Calculated properties

formula & symmetry & functional & density of states N(E) averaged over approximately EF ± 0.2 eV [states/eV per atom] & arithmetic mean of the Voigt and Reuss shear moduli [GPa] & modulus of elasticity (Hill average) [GPa] & elastic stiffness c11 [GPa] & elastic stiffness c12 [GPa] & elastic stiffness c13 [GPa] \\
\hline
hexagonal Sc₃PtGa₂Al₃ & No. 189 & GGA-PBEsol & 0.272 & 79.83 & 192.8 & 199.9 & 50.57 & 72.14 \\